Computed values

r²SCAN on HSE06 geometries gives a complex of a Ti-on-Hf substitution and a La-on-Hf substitution in ordered Hf0.5Zr0.5O2 (space group No. 7) (polar orthorhombic phase, Hf and Zr in alternate (001) planes, charge 0, spin 1/2, about C1 symmetry, nucleus: O with 1 Ti at 1.86 Å, 1 Zr at 2.24 Å and 1 La at 2.60 Å, 2.23 Å from the atom with the most spin) (remark: a lower, rearranged state exists; in a test radical the isotropic part was over 25% off the all-electron value) an isotropic ¹⁷O hyperfine coupling a of -62.4 MHz and an axial ¹⁷O hyperfine coupling b (A∥ = a + 2b) of -55.7 MHz.